Computed values

Within HSE06, a (010)-oriented monoclinic Al<sub>7</sub>Ga<sub>2</sub>W<sub>2</sub> surface in #12 (d<sub>slab</sub> = 8.1 Å) (remark: doubtful: it includes the strain energy of another functional's geometry) is found to have a surface energy of 1.41 J m-2.
a (001)-oriented orthorhombic In<sub>2</sub>PdZr surface in #63 (d<sub>slab</sub> = 13.9 Å) was studied in optB88-vdW (remark: doubtful: it includes the strain energy of another functional's geometry), where its surface energy equals 1.39 J m-2.
Within BEEF-vdW, a (10-10)-oriented hexagonal Pd<sub>2</sub>ZrSb surface in #194 (d<sub>slab</sub> = 3.8 Å) (remark: doubtful: it includes the strain energy of another functional's geometry) is found to have a surface energy of 1.42 J m-2.
Within r²SCAN, a (110)-oriented tetragonal Cr<sub>2</sub>WTiN<sub>2</sub> surface in #99 (d<sub>slab</sub> = 8.3 Å) is found to have a surface energy of 2.06 J m-2.
Within r2SCAN+SOC, a (010)-oriented monoclinic PtNbGe surface in #11 (d<sub>slab</sub> = 5.8 Å) (remark: doubtful: it includes the strain energy of another functional's geometry) is found to have a surface energy of 1.98 J m-2.
a (11-20)-oriented trigonal PtBaTeO<sub>6</sub> surface in #149 (d<sub>slab</sub> = 5.3 Å) was studied in HSE06 (remark: doubtful: the cells may differ in a second way, such as a distortion that only some of them made, so their differences needn't come from the stated change), where its surface energy equals 1.22 J m-2.
a (10-11)-oriented anti-CdCl2-type diyttrium carbide surface (d<sub>slab</sub> = 6.1 Å) was studied in PET-OMAD-S (machine-learned potential), where its surface energy equals 0.94 J m-2.
Within MACE-MPA-0 (machine-learned potential), a (010)-oriented orthorhombic ordered Hf<sub>0.6</sub>Ti<sub>0.4</sub>C surface in #71 (d<sub>slab</sub> = 6.8 Å) is found to have a surface energy of 2.03 J m-2.
Within GAM, a (11-20)-oriented rhombohedral Ni<sub>3</sub>Pt<sub>3</sub>Co surface in #160 (d<sub>slab</sub> = 4.0 Å) (remark: doubtful: it includes the strain energy of another functional's geometry) is found to have a surface energy of 1.87 J m-2.
Within optPBE-vdW, a (100)-oriented tetragonal ordered GaP<sub>0.75</sub>Sb<sub>0.25</sub> surface in #121 (d<sub>slab</sub> = 5.6 Å) (remark: doubtful: it includes the strain energy of another functional's geometry) is found to have a surface energy of 0.95 J m-2.
a (100)-oriented tetragonal HfCuP<sub>2</sub> surface in #129 (d<sub>slab</sub> = 10.6 Å) was studied in r2SCAN+SOC, where its surface energy equals 1.40 J m-2.
Within GGA-PBEsol, the (100) surface of Sc2Pt2Ga in Immm (8.5 Å film) is found to have a surface energy of 1.66 J m-2.
a (010)-oriented monoclinic AgLa<sub>2</sub>F<sub>8</sub> surface in #12 (d<sub>slab</sub> = 16.9 Å) was studied in HISS (remark: doubtful: it includes the strain energy of another functional's geometry), where its surface energy equals 0.39 J m-2.
Within GGA-PBEsol, the (001) surface of Ag7Cu2 in P-1 (12.0 Å film) is found to have a surface energy of 1.33 J m-2.
Within MACE-MPA-0 (machine-learned potential), a (11-20)-oriented hexagonal lanthanum platinum bismuthide surface in #186 (d<sub>slab</sub> = 7.1 Å) is found to have a surface energy of 0.81 J m-2.
Within GGA-PBEsol, a (010)-oriented monoclinic U<sub>2</sub>SbAsSe<sub>2</sub> surface in #11 (d<sub>slab</sub> = 8.0 Å) is found to have a surface energy of 1.10 J m-2.